Simulation summary

Q: What does r2SCAN+rVV10//rev-vdW-DF2 give for the reaction Ti(cyclo[CCHCHCHCH])(Cp)* → Ti(Cp)* + cyclo[CCHCHCHCH]* on Si-terminated C49-TiSi2(021) (axes a < c < b) (remark: this method puts whole depositions too far uphill)?
A: The reaction energy relative to isolated adsorbed species, without coadsorbate interactions is 0.23 eV.

Q: What does RPBE//r2SCAN+rVV10 give for the reaction SiH2* → Si* + H2(g) (elimination from an adsorbed fragment; the group's H leaves with one of its own H atoms) bridging neighbouring atoms of two dimers in one row (Ge and Ge) on H-terminated Ge(001)-(2×1) except at the reaction site (2.56 nm² cell) (remark: not checked against measurements)?
A: The reaction energy to the separated products is 0.99 eV, the E_rxn, adsorbed final state, no desorption is 1.00 eV and the energy needed to release the adsorbed product into the gas phase is -0.01 eV.

Task: estimate the RPBE//rev-vdW-DF2 result for the loss of one H atom from adsorbed CH3C(CH)CH2 to the Al/Rh-terminated RhAl(110) surface, leaving CH3C(CH)CH* and H* (remark: not checked against measurements).
Answer: reaction energy relative to isolated adsorbed species, without coadsorbate interactions 0.16 eV

Task: estimate the rev-vdW-DF2 result for the reaction acac* → CH3C(O)CHC(CH2)O* + H* on Mo(111) (acac: acetylacetonate) (remark: not checked against measurements).
Answer: reaction energy relative to isolated adsorbed species, without coadsorbate interactions -0.37 eV

Q: What does optB88-vdW//r2SCAN+rVV10 give for the reaction O-H* + MoOCl4 → O-MoOCl3* + HCl at a full inhibitor layer of bis(dimethylamino)dimethylsilane (bound by SiMe2(NMe2)2 + H* → SiC4H12N* + C2H7N; 1.8 per nm²), less one molecule per cell, on non-crystalline Al2O3 with 7.2 surface OH groups per square nanometer (1.11 nm² cell) (remark: not checked against measurements; one patch of a glass that a learned potential made; other bonds change too; the slab has a lower form)?
A: The reaction energy with the products still adsorbed, referenced to the separated reactants is -1.86 eV and the energy of the separated products relative to the separated reactants is -1.35 eV.

Q: What does RPBE//rev-vdW-DF2 give for the surface step CH3C* + O* → CH2C* + OH* on the (111) face of platinum (remark: not checked against measurements)?
A: The reaction energy relative to isolated adsorbed species, without coadsorbate interactions is 0.49 eV.

Task: estimate the r2SCAN+rVV10//rev-vdW-DF2 result for the reaction Ir(Me-amd)(CO)2* → Ir(Me-amd)(CO)* + CO* on Ir(111) (Me-amd: N,N'-dimethylacetamidinate) (remark: this method puts whole depositions too far uphill).
Answer: reaction energy relative to isolated adsorbed species, without coadsorbate interactions -0.52 eV

Q: What does rev-vdW-DF2 give for the dissociation of adsorbed CHNH into adsorbed HCN and H on Mo/Si-terminated tetragonal MoSi2(110) (remark: not checked against measurements)?
A: The reaction energy relative to isolated adsorbed species, without coadsorbate interactions is 0.34 eV.

Task: estimate the r2SCAN+rVV10 result for the reaction triazole → C2H3N3* (with its ring open; triazole = 1,2,4-triazole) on clean ruthenium (0001) surface (1.01 nm² cell) (remark: not checked against measurements).
Answer: energy of the adsorbed products relative to the separated reactants, with surface annealing -3.34 eV

Q: What does HSE06-D3(BJ)//r2SCAN+rVV10 with a ωB97M-V cluster correction give for the etch step (*O)3Si(NH2) + HCl(g) → (*O)3SiCl + NH3(g) (HCl replacing NH2) on α-cristobalite SiO2(101) with 4.9 single silanols per nm² (1.63 nm² cell) (remark: not checked against measurements)?
A: The energy of the separated products relative to the separated reactants is -0.19 eV, the energy of the adsorbed products relative to the separated reactants is -0.40 eV and the energy required to desorb the volatile reaction product is 0.21 eV.

Task: estimate the HSE06-D3(BJ)//r2SCAN+rVV10 result for the reaction N-H* + MoCl5 → N-MoCl4* + HCl at a full inhibitor layer of CF3C2H4SH (bound by CF3C2H4SH + NH2* → C3H4SF3* + NH3; 3.4 per nm²), less one molecule per cell, on amorphous Si3N4 with 4.3 NH2 and 4.3 NH per nm² (1.16 nm² cell) (remark: not checked against measurements; its edge-sharing tetrahedra may be unusually reactive; one patch of a glass that a learned potential made; the reference layer relaxed to a lower form; the slab has a lower form).
Answer: energy of the separated products relative to the separated reactants -0.29 eV

Q: What does HSE06-D3(BJ)//r2SCAN+rVV10 give for the reaction O-H* + Ru(EtCp)2 → O-Ru(EtCp)* + EtCpH (Ru(EtCp)2 = bis(ethylcyclopentadienyl)ruthenium) at a full inhibitor layer of butanal (bound by butanal + H* → C4H9O*; 3.0 per nm²), less one molecule per cell, on hydroxylated ZrO2(-111) in the monoclinic phase, with 4.5 bridging OH/nm² (1.33 nm² cell) (remark: not checked against measurements; the separated products may be too high)?
A: The energy of the separated products relative to the separated reactants is 1.50 eV.

Q: What does optB88-vdW//rev-vdW-DF2 give for SiClF2* → SiClF* + F* on the Si-terminated CoSi2(111) surface (remark: not checked against measurements)?
A: The reaction energy relative to isolated adsorbed species, without coadsorbate interactions is 0.47 eV.

Task: estimate the r2SCAN+rVV10//rev-vdW-DF2 result for the reaction Mo(N(CH3)2)2(NH3)* → Mo(HN(CH3)2)(N(CH3)2)(NH2)* on Mo/N-terminated β-Mo2N(001) (remark: this method puts whole depositions too far uphill).
Answer: reaction energy relative to isolated adsorbed species, without coadsorbate interactions 0.00 eV

Task: estimate the RPBE//rev-vdW-DF2 result for the surface reaction SiHCH3* → SiCH3* + H* on the Si-terminated IrSi(011) surface (axes b < a < c) (remark: not checked against measurements).
Answer: reaction energy relative to isolated adsorbed species, without coadsorbate interactions -0.11 eV

Q: What does optB88-vdW//rev-vdW-DF2 give for the reaction Ni(CH2CHCH)(Cp)* → Ni(Cp)* + CH2CHCH* on Ni(111) (remark: this method puts whole depositions too far uphill)?
A: The reaction energy relative to isolated adsorbed species, without coadsorbate interactions is 0.08 eV.